First-principles data

Crystal & Space group & Case & Functional & Remark & Result & lab value \\
\hline
two-layer pseudowollastonite (calcium metasilicate) & C2/c & +2.4% strain applied along the [001] axis & vdW-DF3-opt2 & - & computed direct band gap 4.706 eV & - \\
AuB & P4/nmm & at the lattice parameters of IrB & hybrid DFT (HSE06) & - & DOS near E$_F$ (about ±0.2 eV) 0.262 states/eV per atom & - \\
IrRh$_3$ & Pm-3m & +3% axial strain along [001] at fixed cross-section & DFT (r2SCAN) & without LO-TO splitting & maximum zone-center phonon frequency (no LO-TO splitting) 212 cm⁻¹ & - \\
beta-mercury sulfide & F-43m & -1% strain applied along the [001] axis & DFT (r2SCAN) & - & total energy per atom referenced to zero strain 0.147 meV/atom; uniaxial stress (tension positive) -0.190 GPa & - \\
CdZn3Se2Te2 & P3m1 & - & PET-MAD-S 1.6 (machine-learned potential) & - & atomic volume 27.1 Å3/atom & - \\
Sr3Bi2O4Te2 & R-3m & - & r2SCAN+D3(BJ) & - & atomic volume 21.7 Å3/atom & - \\
BiAlCdS & R3m & - & DFT (LDA) & without LO-TO splitting & maximum zone-center phonon frequency (no LO-TO splitting) 404 cm⁻¹ & - \\
NiAl2 & Fm-3m & - & DFT (PBEsol) & - & atomic volume 14.9 Å3/atom & - \\
Ge$_2$Sn$_3$S$_7$Se$_3$ & P3m1 & - & DFT (LDA) & doubtful: the gap is so narrow that the bands may be crossed or inverted & computed energy gap 0.07 eV & - \\
Rb3OI & Pm-3m & - & hybrid DFT (HSE06) & - & electron band mass 0.33 mₑ & - \\
HgSc2Se2Te2 & C2 & +3% biaxial strain in the (001) plane, other dimensions held & DFT (PBEsol) & without LO-TO splitting & maximum zone-center phonon frequency (no LO-TO splitting) 270 cm⁻¹ & - \\
GaZnTiAl & Pmmm & - & vdW-DF-cx & - & formation energy -0.45 eV/atom & - \\
Si2N2O & Cmc21 & +1.6% biaxial strain in the (100) plane & DFT (r2SCAN) & - & computed energy gap 5.41 eV & - \\
Ir$_2$VTaO$_8$ & Immm & - & optB88-vdW & - & DOS near E$_F$ (about ±0.4 eV) 0.393 states/eV per atom; spin polarisation near the Fermi level 29.28 %; highest spin magnetic moment among all atomic sites 1.064 μ_B & - \\
GaPtRhMn & F-43m & - & DFT (PBEsol) & - & atomic volume 13.9 Å3/atom & - \\
rock-salt SnSe & Fm-3m & +2.4% uniaxial strain along [110], other dimensions held & PET-OMAD-S (machine-learned potential) & without LO-TO splitting & maximum zone-center phonon frequency (no LO-TO splitting) 22 cm⁻¹ & - \\
ordered ZnSe$_{0.5}$S$_{0.5}$ & R3m & - & DFT (r2SCAN) & doubtful: the cell may not be fully relaxed & atomic volume 17.9 Å3/atom & - \\
AgRb$_2$CsF$_4$ & Imm2 & - & DFT (PBEsol) & - & formation energy -2.19 eV/atom & - \\
LiOsF6 & P312 & - & PBEsol+U & - & atomic volume 12.2 Å3/atom & - \\
silver & - & (111) biaxial strain, ε = +3% & HSEsol & - & computed energy gap 0.00 eV & unstrained Ag (Fm-3m): band gap 0 eV (a metal, no gap) \\
ZnSc$_2$Nb$_3$ & P4/mmm & at the lattice parameters of Zr$_3$Sc$_2$Zn & hybrid DFT (HSE06) & - & lowest zone-center optical phonon frequency (negative if imaginary) 85.94 cm⁻¹ & - \\
Cs2ZrBr6 & P-3m1 & - & WC & doubtful & direction-averaged hole mass m$_h$ (harmonic mean) 1.473 mₑ & - \\
SnZrScN & P-3m1 & - & r2SCAN+SOC & - & DOS near E$_F$ (about ±0.2 eV) 0.330 states/eV per atom & - \\
Ca2NiPtIn4 & Amm2 & - & DFT (r2SCAN) & - & lowest zone-center optical phonon frequency (negative if imaginary) 74.00 cm⁻¹ & - \\